crystal & space group & case & method & result \\
\hline
NbV2 & P63/mmc & Hf substituting for V (6-fold site), 1 in 24 & HSE06 & substitutional energy 1.62 eV \\
Cd3HgS3Se & Cm & Li substituting for Hg, 1 in 4 & HSE06 & calculated width of the largest electronic gap close to E$_{F}$ 1.625 eV; calculated electronic gap between occupied and empty levels 0.000 eV \\